[DFT (PBEsol)] cubic GaSb [No. 216], in compression along [100], other stresses relaxed (remark: not checked against measurements): ideal compressive strength σc (first local maximum in true stress) = 4.79 GPa, engineering compression strain ε_peak corresponding to the peak stress = 14 %
[RPBE] GeTe [R3m], polar rhombohedral structure, in compression along [2-1-10], other stresses relaxed (remark: not checked against measurements; in r2SCAN an instability sets in before the peak): ideal compressive strength σc (first local maximum in true stress) = 12.7 GPa, engineering compression strain ε_peak corresponding to the peak stress = 19 %
[HSE06 on r2SCAN geometries] cubic InAs [No. 216], in compression along [110], other stresses relaxed (remark: not checked against measurements; a rough estimate, from a coarse k-mesh; in r2SCAN an instability sets in before the peak): ideal compressive strength (estimated at the r2SCAN peak strain) = 18.9 GPa
[r2SCAN meta-GGA] tetragonal NbAl3 [No. 139], D022 structure, in compression along [001], other stresses relaxed (remark: not checked against measurements): ideal compressive strength σc (first local maximum in true stress) = 35.8 GPa, engineering compression strain ε_peak corresponding to the peak stress = 14 %, theoretical strength as a fraction of the modulus of elasticity E = 0.128